Calculated properties

Within DFT (r2SCAN), hexagonal MoRh2Ba3O9 in P6_3/mmc is found to have a n(Ba 5p) per atom summed over filled states of 5.9, a normalized first moment of the occupied Ba 5p projected density of states about the VBM of -12.05 eV, a n(Rh 4d) per atom summed over filled states of 7.2, a normalized first moment of the occupied Rh 4d projected density of states about the VBM of -2.79 eV, a n(Mo 4d) per atom summed over filled states of 3.5 and a normalized first moment of the occupied Mo 4d projected density of states about the VBM of -5.69 eV.
Within DFT (r2SCAN), monoclinic PaCrLi2Se4 in P2/m is found to have a shortest Cr–Se bond length of 2.64 Å, a shortest Li–Se bond length of 2.71 Å and a shortest Pa–Se bond length of 2.84 Å.